Calculated properties

Sr2ZrSnO6 in P4/m, +1% biaxial strain in the (110) plane by PBE => mh* (harmonic average over directions) 1.189 mₑ
AlN3Sc2 in P-3m1, uniaxially strained by +2.4% along [0001] by PBEsol => mh* (harmonic average over directions) 0.464 mₑ
Cd6TeS3Se2 in Cm, -0.5% biaxial strain in the (001) plane by r2SCAN (remark: doubtful) => mh* (harmonic average over directions) 0.384 mₑ
GeMg2O6Ti in R3 by r2SCAN (remark: doubtful) => mh* (harmonic average over directions) 4.494 mₑ
Ba2O6SnTi in P4/mmm, -1% (110) biaxial strain by SCAN => mh* (harmonic average over directions) 1.168 mₑ
alpha-Cl3CsPb by PBE => mh* (harmonic average over directions) 0.219 mₑ
marcasite-type As2Ru by PBE => mh* (harmonic average over directions) 0.283 mₑ
MgLaYO4 in I4mm, on the lattice of MgLaScO4 by r2SCAN => mh* (harmonic average over directions) 2.336 mₑ
hexagonal La2O3 in P-3m1 by PBEsol (remark: doubtful) => mh* (harmonic average over directions) 1.560 mₑ
AlGaN4Sc2 in P-1, P-1 atomic arrangement with 80% mixed pairs by PBE => mh* (harmonic average over directions) 0.404 mₑ, VRH shear modulus G 131.8 GPa, polycrystalline Young's modulus (Hill) 324.4 GPa, maximum phonon frequency at Γ (simulation cell) 679.0 cm⁻¹, relative energy vs. Cm ordering 3.692 meV/atom, Poisson's ratio from the Hill-averaged bulk and shear moduli 0.231
ordered SnS1.75Se0.25 in R3m, uniaxially strained by +2% along [0001] by PBE+D3 (remark: doubtful) => mh* (harmonic average over directions) 0.930 mₑ
GeO8Zr3 in P-4m2 by PBEsol => mh* (harmonic average over directions) 1.358 mₑ